InP(110) + 12.2 H/nm² (adsorbed on the bare surface), removal of one surface atom as InH2(g), 1.47 nm² cell by HSE06//r²SCAN+rVV10 (remark: not checked against measurements; a rebuilt layer, which a real surface needn't reach; an upper bound) → removal energy (at the easiest site found, with any ligands taken from the surface) 3.60 eV
clean Si(001)-2×1, strained by −3.0% in its plane, neutral C atom on Si's site, 2.22 nm² cell by rev-vdW-DF2//r²SCAN+rVV10 (remark: r2SCAN+rVV10 missed its lab check) → segregation energy from the ninth atomic layer to the top atomic layer (negative if favourable) -0.34 eV, segregation energy from the ninth atomic layer to the second atomic layer (negative if favourable) -0.17 eV, segregation energy from the ninth atomic layer to the third atomic layer (between the dimer rows) (negative if favourable) 0.26 eV, segregation energy from the ninth atomic layer to the fourth atomic layer (between the dimer rows) (negative if favourable) 0.22 eV, segregation energy from the ninth atomic layer to the fourth atomic layer (under a dimer row) (negative if favourable) -0.57 eV, segregation energy from the ninth atomic layer to the sixth atomic layer (negative if favourable) -0.06 eV
clean C54 TiSi2(001) surface, surface Ti atom (bonded to 8 Si, and to O of the adsorbate; 0.1 Å above the adsorbate-free surface's top heavy atom) beside intact adsorbed O2, coverage 0.64 per nm² by r²SCAN on r²SCAN+rVV10 geometries (remark: the thin slab distorts; the surface is metastable, as it has a lower form; at best metastable, as a reacted form is lower) → Bader charge of Ti (ground state) 1.42 e, Bader charge of Ti (with the core hole, counting its charge) 1.02 e
InGaZnO4 (space group P2/m), aluminum-nitrogen pair (AlGa–NO), Ga and Zn ordered in rows, charge +2, spin 1/2, on the O site with 2 Ga and 2 Zn at a mean 1.99 Å, about Cs symmetry, nucleus: O with 2 Ga at 1.87 to 2.17 Å and 2 Zn at 1.97 to 2.00 Å, 3.29 Å from the atom with the most spin, mean of 2 alike by PBEsol on HSE06 geometries → isotropic ¹⁷O hyperfine coupling a -2.49 MHz, axial ¹⁷O hyperfine coupling b (A∥ = a + 2b) -2.87 MHz, quadrupole coupling eQVzz/h of ¹⁷O -2.40 MHz, net spin on the atom (in its Voronoi cell) 0.017 electrons